Computed values

Q: What does rev-vdW-DF2 give for surface RhCl(CO)<sub>2</sub> splitting into RhCl(CO) and CO, all adsorbed, on Al/Rh-terminated RhAl(110) precovered with 5.9 Cl per nm² (1.01 nm² cell) (remark: this method missed its lab check on clean surfaces' barriers; an adsorbed state may be short-lived)?
A: The barrier height from the adsorbed reactant to the transition state is 0.69 eV.

Q: What does rev-vdW-DF2 give for the reaction Ir(hfac)(CO)2* → Ir(CO)2* + hfac* on Ir(111) precovered with 5.6 NH per nm² (1.61 nm² cell, hfac: hexafluoroacetylacetonate) (remark: this method missed its lab check on clean surfaces' barriers; the layer rearranges into a lower form than its reference; the layer has a lower arrangement that the search missed; the barrier may be too high, as the path starts above the reactants' lowest state; counts from the reactant's rearranged layer; the top may be too high, as its layer is in a higher form than the reactant's; the search may have missed a lower arrangement of the layer)?
A: The barrier height from the adsorbed reactant to the transition state is 1.63 eV.

Task: estimate the rev-vdW-DF2 result for the reaction OH* → H* + O* on Ni-terminated δ-Ni2Si(100) (axes b < a < c) precovered with 13.4 Si per nm² (1.05 nm² cell) (remark: this method missed its lab check on clean surfaces' barriers; the surface itself rearranges; the barrier may be too high, as the path starts above the reactants' lowest state).
Answer: barrier height from the adsorbed reactant to the transition state 0.98 eV and reverse activation barrier from the separately adsorbed products 1.69 eV

Q: What does r2SCAN+rVV10//rev-vdW-DF2 give for the reaction CH3CH2I* → CH2CH2I* + H* on Rh(111) precovered with 3.0 PF3 per nm² (1.01 nm² cell) (remark: the same calculation in rev-vdW-DF2 missed its lab check on clean surfaces' barriers; the slab's lower magnetic state isn't used; further bonds break past the saddle)?
A: The barrier height from the adsorbed reactant to the transition state is 0.84 eV and the ΔΔE_TS (covered − clean, each vs. gas phase) is 0.55 eV.

Task: estimate the r2SCAN+rVV10//rev-vdW-DF2 result for CH<sub>3</sub>CHCHC* → CH<sub>3</sub>CCHC* + H* on Co/Si-terminated CoSi<sub>2</sub>(110) (remark: the same calculation in rev-vdW-DF2 missed its lab check).
Answer: barrier height from the adsorbed reactant to the transition state 0.59 eV

Q: What does rev-vdW-DF2 give for the reaction CH3CCHC(CH3)O* → CH3CCHCCH3* + O* on Al-terminated NiAl(100) (remark: this method missed its lab check; a lower path, on which other bonds change too, may exist)?
A: The barrier height from the adsorbed reactant to the transition state is 0.45 eV.

Task: estimate the optB88-vdW//rev-vdW-DF2 result for the reaction Mo(PhEt)2* → Mo(PhEt)* + PhEt* on Mo(321) precovered with 5.4 CO per nm² (1.67 nm² cell, PhEt: ethylbenzene) (remark: the same calculation in rev-vdW-DF2 missed its lab check on clean surfaces' barriers; an adsorbate's ring lies on the surface, and has nearly left its metal).
Answer: barrier height from the adsorbed reactant to the transition state 0.36 eV

Q: What does rev-vdW-DF2 give for the reaction CHOH* → COH* + H* on Al/Ru-terminated RuAl(110) (remark: this method missed its lab check; the saddle is mainly another motion than the bond's breaking)?
A: The barrier height from the adsorbed reactant to the transition state is 0.33 eV.

Task: estimate the rev-vdW-DF2 result for the surface reaction Hf(CH<sub>3</sub>)* ⟶ Hf* + CH<sub>3</sub>* over Si-terminated HfSi (210) in the b < c < a axis setting (remark: this method missed its lab check).
Answer: barrier height from the adsorbed reactant to the transition state 1.40 eV

Task: estimate the rev-vdW-DF2 result for the reaction CH3CH2CH* → CH3CH2C* + H* on Al/Cu-terminated θ-CuAl2(101) (remark: this method missed its lab check).
Answer: barrier height from the adsorbed reactant to the transition state 1.15 eV

Task: estimate the rev-vdW-DF2 result for the reaction Ti(C6H6)2* → Ti(cyclo[CCHCHCHCHCH])(C6H6)* + H* on Si-terminated C54-TiSi2(111) precovered with 3.9 N(CH3)2 per nm² (1.82 nm² cell) (remark: this method missed its lab check on clean surfaces' barriers; the surface itself rearranges; the layer rearranges into a higher form than its reference, and a lower one may exist; the search may have missed a lower arrangement of the layer).
Answer: barrier height from the adsorbed reactant to the transition state 1.82 eV and energy of the activated complex relative to the reactant in the gas phase 1.29 eV

Task: estimate the r2SCAN+rVV10//rev-vdW-DF2 result for cyclo[C(CH<sub>2</sub>CH<sub>3</sub>)(SiI<sub>2</sub>)CHCHCHCH]* → (EtCp)* + SiI<sub>2</sub>* on the Ni/Si-terminated NiSi(010) surface (axes b < a < c) (remark: the same calculation in rev-vdW-DF2 missed its lab check; a lower path, on which other bonds change too, may exist; only an estimate, as no saddle converged).
Answer: barrier height from the adsorbed reactant to the transition state 1.47 eV

Q: What does RPBE//rev-vdW-DF2 give for the reaction CH3CCH3* → CH3CCH2* + H* on Mo/Si-terminated tetragonal MoSi2(110)?
A: The barrier height from the adsorbed reactant to the transition state is 0.62 eV.

Task: estimate the r2SCAN+rVV10//rev-vdW-DF2 result for CH<sub>3</sub>CCH<sub>2</sub>* → CH<sub>3</sub>CCH* + H* on the Al-terminated Ni<sub>2</sub>Al<sub>3</sub>(10-11) surface (remark: the same calculation in rev-vdW-DF2 missed its lab check).
Answer: barrier height from the adsorbed reactant to the transition state 0.60 eV

Task: estimate the optB88-vdW//rev-vdW-DF2 result for the reaction AlH3(N(CH3)3)* → AlH3* + N(CH3)3* on Al/Sc-terminated Al3Sc(111) precovered with 6.9 Cl per nm² (1.16 nm² cell) (remark: the same calculation in rev-vdW-DF2 missed its lab check on clean surfaces' barriers; an adsorbed state may be short-lived; it may split as it lands; only an estimate, as no saddle converged).
Answer: barrier height from the adsorbed reactant to the transition state 0.76 eV

Task: estimate the r2SCAN+rVV10//rev-vdW-DF2 result for the reaction CoCp(CO)2* → CoCp(CO)* + CO* on Co/Si-terminated CoSi(100) precovered with 6.4 Cl per nm² (1.56 nm² cell) (remark: the same calculation in rev-vdW-DF2 missed its lab check on clean surfaces' barriers; the surface itself rearranges; the energy of spin polarization is rev-vdW-DF2's; the layer rearranges into a higher form than its reference, and a lower one may exist; the barrier may be too high, as the path starts above the reactants' lowest state; the slab's lower magnetic state isn't used).
Answer: barrier height from the adsorbed reactant to the transition state 0.93 eV